Calculated properties

| formula | case | theory | remark | result |
|---|---|---|---|---|
| HfO2(-111) (monoclinic, fluorinated, F coverage 18.3 nm⁻²) | surface F atom (bonded to Hf; 0.5 Å below the adsorbate-free surface's top heavy atom) beside intact adsorbed RuO4, adsorbed at an areal density of 0.76/nm² | HSE06 ΔSCF on r2SCAN+rVV10 geometries | its lab check passed, but had no case like this; the surface is metastable, as it has a lower form; a bond of the surface opens | core-level F 1s binding energy (from the vacuum level of the adsorbate-free surface, calibrated to one measured line) 691.16 eV |
| fluorinated (0001) surface of α-Al2O3 with a bridging F density of 15.3 nm⁻² | surface F atom (bonded to 2 Al; level with the surface's top heavy atom; one of 21 alike) | HSE06 ΔSCF on r2SCAN+rVV10 geometries | its lab check passed, but had no case like this | core-level F 1s binding energy (from the vacuum level, calibrated to one measured line) 692.93 eV |
| amorphous SiO2 surface at a coverage of 4.1 OH per nm² | F atom (in a molecule with no bond to the surface; bonded to C; one of 3 alike) of intact adsorbed CF3COOH, adsorbed at an areal density of 0.69/nm² | r2SCAN ΔSCF on r2SCAN+rVV10 geometries | its lab check passed, but had no case like this; one small patch, and a learned potential made the glass; the surface is metastable, as it has a lower form | core-level F 1s binding energy (from the vacuum level of the adsorbate-free surface, calibrated to one measured line) 693.79 eV |